crystal & symmetry & case & method & remark & result & experiment \\
\hline
triclinic In₁₂P₆As₃Bi₂Sb & P1 & - & DFT-PBEsol & - & volume 28.7 Å³ per atom & - \\
fluorite MgF₂ & - & - & DFT-PBE & - & lattice constant a 4.995 Å; density 3.320 g/cm³; mean distance to the nearest neighbour 2.163 Å; mean distance from Mg to its 8 nearest neighbours 2.163 Å & MgF2 (P42/mnm): density = 3.18 g/cm³ (Irtran-1) \\
A-type La₂O₃ & - & (0001)-oriented surface, 12.1 Å film & DFT-PBEsol & - & ionization potential 5.55 eV & - \\
GeSb₂Se₂Te₂ & - & neutral Sb on the Ge site (SbGe) in a sheet, 28-atom cell & rVV10 & - & height between the outermost atoms 11.13 Å; mean outward shift of the defect site's first shell of neighbours 0.073 Å; largest shift of a host atom 0.208 Å & - \\
ferroelectric LiNbO3 & R3c & neutral Li interstitial, 40-atom cell, from the pure elements & DFT-PBEsol & - & formation energy -0.68 eV & - \\
orthorhombic W₂Se₃Te & Pmc2₁ & - & PBE+D3(BJ) & - & shear modulus (Hill average) 43.20 GPa; Young's modulus (Hill average) 102.5 GPa; Poisson's ratio (Hill average) 0.186; hole mass (harmonic mean over directions) 0.948 m_e & - \\
c-Si & - & neutral vacancy (VSi), 32-atom cell & hybrid DFT (HSE06) & - & calculated widest gap near the Fermi level 0.281 eV; calculated gap between filled and empty levels 0.000 eV & undoped Si (diamond, Fd-3m): band gap = 1.14 eV \\
InAlSb2 & P3m1 & neutral In-on-Sb antisite (next to 3 Al and 1 In), 36-atom cell & DFT-PBEsol & - & mean outward shift of the defect site's first shell of neighbours -0.034 Å; largest shift of a host atom 0.179 Å & - \\
Ba2CaB2O6 & C2/m & (100) surface, 8.4 Å film & DFT-PBEsol & - & mean distance to the nearest neighbour 1.712 Å; distance between the film's outermost nuclei 8.035 Å; shortest distance between two atoms 1.354 Å & - \\
rhombohedral gallium scandium aluminum oxide GaScAl₂O₆ & R3 & - & DFT-PBEsol & - & density 4.636 g/cm³; mean distance to the nearest neighbour 1.899 Å; lattice constant a 4.979 Å; lattice constant c 13.24 Å; mean distance from Al to its 6 nearest neighbours 1.928 Å; mean distance from Sc to its 6 nearest neighbours 2.114 Å & - \\
gallium sulfide GaS & - & sheet & HSE06@PBE & - & calculated widest gap near the Fermi level 3.305 eV; calculated gap between filled and empty levels 3.305 eV & - \\
Na₂SO₄-V & - & - & DFT (LDA) & - & calculated widest gap near the Fermi level 5.006 eV; calculated gap between filled and empty levels 5.006 eV & - \\
monoclinic indium gallium antimonide In₄GaSb₅ & Cm & - & PET-MAD-S 1.6 (machine-learned potential) & - & bulk modulus 44 GPa & - \\
rock-salt PbSe & - & (001)-oriented surface, 12.4 Å film & revPBE & doubtful: it includes the strain energy of another functional's geometry & surface energy 0.11 J/m² & - \\
CrNbC2 & - & (11-20) film, about 7 Å thick (on the ordered crystal's own axes), with Hf for the outermost Cr & revPBE & doubtful & work function 3.41 eV & - \\
2H-AgCoO₂ & P6₃/mmc & substitutional Ge on the Co site (GeCo), 1 in 8 & r²SCANh & - & calculated widest gap near the Fermi level 1.687 eV; calculated gap between filled and empty levels 0.000 eV & - \\
rhombohedral scandium indium aluminum nitride Sc₂InAl₂N₅ & R3̄m & substitutional Zn on the Al site (ZnAl), 1 in 8 & DFT-PBE & - & substitution energy 3.73 eV & - \\
Ta2VN3 & P-6 & Nb substituting for Ta (6-fold site), under -2.25% of biaxial strain in the (0001) plane, 25% Nb & DFT (LDA) & - & lattice constant a 4.943 Å; lattice constant c 2.829 Å; mean distance from the doped site to its 6 nearest neighbours 2.102 Å; change in volume per atom -0.116 % & - \\
orthorhombic SbSI & Pnma & neutral I on the S site (IS), 24-atom cell, from the pure elements & PBE+D3(BJ) & - & formation energy 1.16 eV & - \\
rhombohedral intermetallic PtAgCu₃ & R3m & (112̄0)-oriented surface, 4.1 Å film & EAM (force field) & - & surface energy 1.85 J/m² & - \\
monoclinic scandium indium aluminum nitride Sc₃InAl₂N₆ & C2 & neutral Al-site vacancy (VAl) (site 2 of 2), 36-atom cell, from the pure elements & MACE-MPA-0 (machine-learned potential) & - & formation energy 5.44 eV & - \\
rhombohedral Ca₂MgP₂O₈ & R3̄m & - & DFT-PBEsol & - & static dielectric constant 31.2 & - \\
WZ AlAs & - & (112̄0)-oriented surface, 6.0 Å film & DFT-PBE & - & ionization potential 5.34 eV & AlAs (F-43m): ionisation energy = 6 eV \\
B2 TiZn & Pm-3m & Hf substituting for Ti, 1 in 16 & DFT-PBE & - & calculated gap between filled and empty levels 0.000 eV & - \\
orthorhombic calcium hafnium silicide CaHfSi₂ & Amm2 & (010)-oriented surface, 4.0 Å film & DFT-PBEsol & - & density of states at the Fermi level 0.886 states/eV per atom & - \\
orthorhombic magnesium cadmium zinc oxide MgCdZn₂O₄ & Amm2 & substitutional Ag on the Cd site (AgCd), 25% Ag & r²SCAN0+D4 & doubtful & calculated widest gap near the Fermi level 2.308 eV & - \\
Pt₄S₄TeSe₃ & - & substitutional Ga on the Pt site (GaPt) (next to 3 S and 3 Se) in a sheet, 25% Ga & DFT-PBEsol & doubtful & work function 6.14 eV & - \\
L10 AuCu & P4/mmm & (110) surface, 12.1 Å film & MACE-MPA-0 (machine-learned potential) & - & surface energy 1.00 J/m² & - \\
orthorhombic SnGeSiN₄ & I2₁2₁2₁ & - & DFT-PBE & - & calculated widest gap near the Fermi level 1.759 eV; calculated gap between filled and empty levels 1.759 eV & - \\
rhombohedral Al₂PSb & R3m & (112̄0)-oriented surface, 8.2 Å film & DFT-PBEsol & - & calculated band gap 0.83 eV & - \\
MoSeTe & P-6m2 & neutral Mo interstitial, under -0.75% of biaxial strain in the (0001) plane, 24-atom cell & rev-vdW-DF2 & - & largest shift of a host atom 1.097 Å & - \\
NbCoNiSi2 & I-4m2 & (100) surface, 7.1 Å film & DFT-PBEsol & - & density of states within about 0.2 eV of the Fermi level 0.921 states/eV per atom & - \\